Computed values

Calculations on Pt2 S1 Se3 (C2/m) with GFN1-xTB (tight binding) yield a density of states N(E) averaged over approximately EF ± 0.4 eV of 0.241 states/eV per atom and a configurational energy (Pm ordering taken as zero) of 49.26 meV atom⁻¹. Calculations on Co4 Ru1 Si10 (R3̄m) (-3% uniaxial strain parallel to [0001]) with PBE yield a density of states N(E) averaged over approximately EF ± 0.4 eV of 0.390 states/eV per atom, a strain energy per atom of 6.773 meV atom⁻¹ and a tension-positive uniaxial stress of -5.056 GPa. Calculations on B3 Co4 (C2/c) (+1% uniaxial strain parallel to [001]) with PBE yield a density of states N(E) averaged over approximately EF ± 0.4 eV of 0.948 states/eV per atom, a spin polarization P close to the Fermi level of -25.05 %, a maximum spin magnetic moment on a single atom of 0.343 Bohr magnetons, a strain energy per atom of 0.600 meV atom⁻¹ and a tension-positive uniaxial stress of 2.332 GPa. Calculations on C5 Pb1 Si5 Sn1 (P3m1) (in the unit cell of GeSi₅C₅Sn) with PBE yield a density of states N(E) averaged over approximately EF ± 0.4 eV of 0.196 states/eV per atom.